DFT results

Q: What does AM05 give for Mo2InC (space group R3m)?
A: The average volume per atom is 14.2 Å³ per atom.

Q: What does HSE06 give for Hf3Zn2In (space group P4/mmm) (+1% uniaxial strain along [001])?
A: The average volume per atom is 19.3 Å³ per atom.